DFT results

| Formula | Symmetry | Theory | First-neighbor distance r(Zn–Zn) [Å] | Mg–Zn nearest-neighbor distance [Å] | La–Zn nearest-neighbor distance [Å] |
|---|---|---|---|---|---|
| hexagonal LaMgZn2 | P63/mmc | r²SCAN | 2.66 | 2.94 | 3.05 |